HfSiN2O in Cm, #8 | PBEsol | volume per atom: 14.2 Å³ per atom
Gd2FeIn8 in P4/mmm | PBE+U | volume per atom: 24.1 Å³ per atom
TaNb5N6 in P-62m, #189, (0001)-plane biaxial strain: +1.6% | revPBE | volume per atom: 11.2 Å³ per atom
Fe2Co3Ni3 in P-4m2, #115, (001)-plane biaxial strain: -0.8% | PBE | volume per atom: 11.0 Å³ per atom